First-principles data

* diamond cubic elemental silicon in Fd-3m, W(i), charge +1, spin 1/2, about C3v symmetry, nucleus: Si with 4 Si at 2.35 to 2.36 Å, 6.09 Å from the atom with the most spin, mean of 6 alike: DFT-HSE06 (remark: sensitive to the k-mesh; the isotropic part lacks core polarization) isotropic ²⁹Si hyperfine coupling a -4.38 MHz, axial ²⁹Si hyperfine coupling b (A∥ = a + 2b) -0.56 MHz